Simulation summary

Calculations on a Si substitutional on Hf complexed with a Si substitutional on Hf in baddeleyite-type HfO₂ (charge -1, spin 1/2, about C1 symmetry, nucleus: O with 3 Hf at 2.09 to 2.15 Å, 2.75 Å from the atom with the most spin) with DD-PBE0 on HSE06 geometries (remark: this charge is never the stable one) yield an isotropic ¹⁷O hyperfine coupling a of -56.9 MHz, an axial ¹⁷O hyperfine coupling b (A∥ = a + 2b) of -6.85 MHz, a quadrupole coupling eQVzz/h of ¹⁷O of 0.65 MHz and a net spin on the atom (in its Voronoi cell) of 0.066 electrons.